Compound; Space group; Functional; Magnetic moment [μB per atom]
TaNaO3; Cmcm; DFT (r2SCAN); 0.00
Be2NiZr; Cmcm; DFT (r2SCAN); 0.00